At the PET-OMat-S (machine-learned potential) level, SnSiO4 (Cmmm) shows a cell volume per atom of 10.2 Å³/atom.

At the PBEsol level, ilmenite-type CdSnO3 shows a cell volume per atom of 12.9 Å³/atom.

At the PBE level, VW3Si8 (Immm) shows a cell volume per atom of 13.5 Å³/atom.

At the MACE-MPA-0 (machine-learned potential) level, Ba2TaSnO6 (Fm-3m) shows a cell volume per atom of 15.4 Å³/atom.

At the CHGNet 0.3.0 (machine-learned potential) level, HfFeGe (P-62m) shows a cell volume per atom of 15.5 Å³/atom.

According to PBE, NiIr3Ge2Si2 (Fmm2) has a cell volume per atom of 14.1 Å³/atom.

According to PBE+D3(BJ), TaNbWSe2S4 (Cm) has a cell volume per atom of 19.0 Å³/atom.

According to rigid-ion Morse (force field), Sc2TiSiO7 (Cm) has a cell volume per atom of 12.5 Å³/atom.